First-principles data

According to r2SCAN+SOC, In2NAs [Pmc21] has an electronic density of states near the Fermi level (within about 0.4 eV) of 0.068 states/eV per atom.
According to AM05+U, Ti incorporated on the Bi sublattice in BiLuO3 [Pnma, no. 62] (x_Ti = 25%) has a total spin magnetic moment of the cell of 1 μB and a largest local magnetic moment (spin contribution) of 0.443 μB.
According to PET-OMat-S (machine-learned potential), TiHf2S2Se4 [C2/m, no. 12] (remark: doubtful: it includes the strain energy of another functional's geometry) has a formation energy per atom of -1.33 eV atom⁻¹.
According to r2SCAN, Al4Pt4NiCoTi2 [Cm, no. 8] has a crystallographic density D_x of 10.85 g cm⁻³, a mean distance to the closest neighbouring atom of 2.562 Å, an a of 7.732 Å, a lattice parameter b of 7.844 Å, a unit-cell edge length c of 5.888 Å and a β (conventional cell) of 109.1 deg.
According to HSE06, Nb substituting for Hf (site 1 of 2) in Hf4Zr2C5 [R-3m] (1 in 12) has a substitutional energy of 0.18 eV.
According to HSE06, the (100) surface of Cu5Ni2Pt [I4/mmm, no. 139] (film thickness 3.6 Å) has an electronic density of states near the Fermi level (within about 0.2 eV) of 0.225 states/eV per atom, a spin polarization ratio near the Fermi energy of -6.22 % and a largest local magnetic moment (spin contribution) of 0.987 μB.
According to PBEsol, Zn7NiY2 [P-4m2, no. 115] has an electronic density of states near the Fermi level (within about 0.4 eV) of 0.598 states/eV per atom.
At the PBEsol level, the (10-10) surface of Pd2IrMg6 [P-3m1, no. 164] (film thickness 7.9 Å) shows an electron work function of 3.79 eV.
According to HSE06+D3(BJ), In incorporated on the Cd sublattice in SnCd2Br6 [C2/m, no. 12] (1-in-8 replacement) has a calculated widest gap in the density of states around E_F of 1.094 eV, a calculated energy gap between occupied and unoccupied states of 0.929 eV, a total spin magnetic moment of the cell of 1 μB and a largest local magnetic moment (spin contribution) of 0.393 μB.
At the HSE06 level, the (110) surface of SnNiRhHf [F-43m, no. 216] (film thickness 6.7 Å) shows an electron work function of 4.03 eV.
According to PBEsol, the (100) surface of SrSeO4 [Cmcm, no. 63] (film thickness 11.2 Å) has a surface energy σ of 0.25 J/m2.
According to PBEsol, InAuPd [R-3m, no. 166] (remark: without LO-TO splitting) has a highest phonon wavenumber at q = 0 (without LO–TO splitting) of 209 cm⁻¹.
According to r2SCAN+rVV10, Co4AuNa3O8 [Imm2, no. 44] (remark: doubtful: it includes the strain energy of another functional's geometry) has an E_mix (ref. AuCoO2 and NaCoO2, both P63/mmc) of 52.55 meV per atom.
At the LDA level, the (110) surface of In5Rh2 [C2/m, no. 12] (film thickness 11.1 Å) shows an electron work function of 4.28 eV.
At the HSE03 level, CrHfAs [P-62m, no. 189] shows an average volume per atom of 15.3 Å3/atom.
At the PBEsol level, ordered Mg0.2Cd0.8Se [Cm, no. 8] shows a formation energy per atom of -0.70 eV atom⁻¹.